Simulation summary

Within PBEsol, the GeSi$_{2}$Sn (010) surface (Fmm2, orthorhombic) (H-terminated 14.5 Å slab) is found to have an ionization potential (IP) of 4.23 eV. Ni$_{4}$Si$_{4}$Ti$_{2}$Zr (Immm, orthorhombic) was studied in PET-OMat-S (machine-learned potential), where its mean atomic volume equals 13.4 Å^3/atom. Neutral antisite Al on the Y sublattice in AlO$_{6}$Y$_{3}$ (R-3, rhombohedral) (40-atom simulation cell) was studied in HSE06, where its computed widest band gap in the vicinity of the Fermi level equals 5.843 eV and its computed occupied-unoccupied gap equals 5.843 eV. Within PBEsol, the Fe$_{2}$GeMn (110) surface (F-43m, cubic) (6.0 Å thick film) is found to have a computed bandgap energy of 0.00 eV.